Calculated properties

compound, space group, case, functional, separation of the neighboring carbon atoms pulled apart most when sheared to 17.5% strain [angstrom], separation of the neighboring carbon atoms pulled apart most when sheared to 21% strain [angstrom], separation of the neighboring carbon atoms pulled apart most when sheared to 24.5% strain [angstrom], separation of the neighboring carbon atoms pulled apart most when sheared to 28% strain [angstrom], separation of the neighboring carbon atoms pulled apart most when sheared to 29% strain [angstrom], separation of the neighboring carbon atoms pulled apart most when sheared to 29.8% strain [angstrom]
C, Fd-3m, fully relaxed (111)[1-10] shear deformation, r²SCAN, 1.579, 1.596, 1.619, 1.648, 1.672, 1.688